Within DFT (r2SCAN), an O atom (bonded to 2 In and 1 Zn; 3.30 Å from the defect) at an O vacancy holding one H (charge -1; as H on metal; the missing O was bonded to 3 In and 1 Ga; nearest metals Ga at 2.0 Å, In at 2.2 Å, In at 2.3 Å, In at 2.7 Å and In at 3.0 Å) in amorphous InGaZnO4 of low density (5.53 g/cm³) (remark: such values missed their lab check; a learned potential made the glass; metals trap two of the electrons, and in HSE06 such forms are almost never as stable as charge +1) is found to have a nuclear quadrupole coupling constant C_Q of ¹⁷O of 4.44 MHz and an EFG tensor asymmetry of 0.73.